hexagonal La2O3 (space group P-3m1), Y on La's site next to Y on La's site, charge +1, spin 1/2, about Cs symmetry / r2SCAN on HSE06 geometries / net spin on all the La atoms: 0.00 electrons / net spin on all the O atoms: 1.02 electrons / net spin on all the Y atoms: -0.02 electrons